Within transition-state theory on ωB97M-V//r2SCAN+rVV10, the reaction O-H* + Hf(NO3)4 → O-Hf(NO3)3* + HNO3 at a full inhibitor layer of (dimethylamino)trimethylsilane (bound by SiMe3(NMe2) + H* → SiC3H9* + C2H7N; 2.8 per nm²), less one molecule per cell, on a-SiO2 (4.1 OH/nm²) (1.45 nm² periodic slab, gas held at 10 Pa) (remark: not checked against measurements; one patch of a glass that a learned potential made; the slab has a lower form; with estimated vibrations) is found to have a Arrhenius activation energy of the reaction from the adsorbed state (250 °C) of 0.38 eV, a log10 of the rate constant of the reaction from the adsorbed state in s⁻¹ (250 °C) of 9.5, a log10 of the reverse rate constant in s⁻¹ (250 °C) of 12.2, a Arrhenius activation energy of desorption of the gaseous product (250 °C) of 0.78 eV, a log10 of the rate constant of desorption of the gaseous product in s⁻¹ (250 °C) of 10.5 and a log10 of the reaction probability per collision (250 °C) of -2.4.